In on Al's site near the interface of amorphous Al2O3 on amorphous In3GaZn2O8, 2.0 Å into the amorphous Al2O3 from interface 2, at a site bonded to 4 O by hybrid DFT (HSE06) (remark: one site in one model; shallow levels aren't counted) => stable charge across the gap of amorphous In3GaZn2O8 0.00 e